HfZr2S2Se4 (P3m1) by r2SCAN+D3(BJ) => average volume per atom 24.5 Å3/atom
CaMg2S3 (Immm) by MS-B86bl => average volume per atom 20.0 Å3/atom